| Crystal | Space group | Theory | Static index of refraction (electronic only) | Electronic dielectric constant | Refractive index at a wavelength of 589 nm | Energy at which direct absorption first reaches 1 per micrometre [eV] | Calculated absorption onset relative to the band gap [eV] | Energy at which direct absorption first reaches 10 per micrometre [eV] |
|---|---|---|---|---|---|---|---|---|
| Cu3ZnMn4O12 | Im-3 | r2SCAN+U shifted to the HSE06 gap | 2.82 | 7.96 | 3.28 | 2.06 | 0.72 | 2.71 |